Formula & Symmetry & Case & Theory & Remark & Result \\
\hline
Ta2MoCo9 & P4/mmm & Fe substituting for Co (site 3 of 4), 1 in 36 & PBEsol & - & substitution energy 0.28 eV \\
MgLa3Al2 intermetallic & P4/mmm & - & HSE06 & - & theoretical E_gap 0.00 eV \\
Fe2S3N & Pm & - & MS1 & - & density of states N(E) averaged over approximately EF ± 0.4 eV 0.235 states/eV per atom; spin polarization near the Fermi level -22.94 %; largest local magnetic moment (spin contribution) 0.871 μ_B \\
Ti3Mo2 & - & (0001) film, about 9 Å thick ({111} on the underlying cubic axes), with Mn for the outermost Ti & HSE06 & - & density of states N(E) averaged over approximately EF ± 0.2 eV 0.474 states/eV per atom \\
ZrAg4 intermetallic & - & (001)-oriented film, about 14 Å thick ({110} on the underlying cubic axes), with Au for the outermost Ag & PBEsol & - & average distance from each atom to its closest neighbor 2.795 angstrom; distance between the outermost atomic planes 12.77 angstrom; distance from a substituent to the closest unsubstituted atom of the slab 2.741 angstrom \\
cesium tin selenide CsSnSe3 & P-1 & - & MGGAC & - & theoretical E_gap 2.09 eV \\
scandium zinc silicide Sc6Zn5Si & Cmmm & - & PBEsol & - & density of states N(E) averaged over approximately EF ± 0.4 eV 0.723 states/eV per atom \\
strontium ruthenium oxide Sr2Ru3O8 & C2/m & neutral strontium vacancy defect, 26-atom cell & HSE06 & - & density of states N(E) averaged over approximately EF ± 0.4 eV 0.107 states/eV per atom; spin polarization near the Fermi level -42.79 %; total spin magnetic moment of the cell 10 μ_B; largest local magnetic moment (spin contribution) 1.789 μ_B \\
Ni2CuSb & - & (110) film, about 10 Å thick, with Au for the outermost Cu & HSE06 & - & density of states N(E) averaged over approximately EF ± 0.2 eV 0.367 states/eV per atom \\
Zr3Ta2Ti3Si8 & Pm & - & r²SCAN & - & cell parameter a 5.130 angstrom; b lattice parameter 3.678 angstrom; length of lattice vector c 13.45 angstrom \\
LaYCo2 intermetallic & Amm2 & (010) facet, 4.0 Å film & PET-OMat-S (machine-learned potential) & - & surface formation energy 0.92 J m⁻² \\
Mg5Pd6Sn intermetallic & P2/m & lithium at the palladium position (next to 7 Mg, 6 Pd and 1 Sn), 1 in 12 & PBEsol & - & substitution energy 0.83 eV \\
AgAl5 intermetallic & P-3m1 & silicon at the aluminum position (site 1 of 3), 1 in 20 & r²SCAN & - & density of states N(E) averaged over approximately EF ± 0.4 eV 0.359 states/eV per atom \\
CaPdBi intermetallic & F-43m & (110) facet, 9.5 Å film & r²SCAN & - & E_vac − EF 3.53 eV \\
LiCaBi intermetallic & Pnma & (100) facet, 15.4 Å film & LDA & - & theoretical smallest valence-to-conduction band gap at the same k-point 0.397 eV \\
Zr3Co2In3 intermetallic & P31m & neutral interstitial nitrogen atom, 24-atom cell, from the pure elements & r2SCAN+rVV10+SOC & doubtful: it includes the strain energy of another functional's geometry & energy of formation -2.01 eV \\